Computed values

compound & symmetry & case & functional & result \\
\hline
Ta$_2$AlC & P6$_3$/mmc & Os$_{\mathrm{Al}}$ center & r²SCAN & local magnetic moment on Os 0 μB; Ω$_{rel}$ 0.9 Å³; closest Os-Ta contact 2.83 angstrom; closest Os-Al contact 2.90 angstrom \\
Ir & Fm-3m & Os migration by the vacancy mechanism, on Ir's site, paired with a vacancy of Ir & optB86b-vdW on r²SCAN geometries & local magnetic moment on Os in the transition state 0 μB \\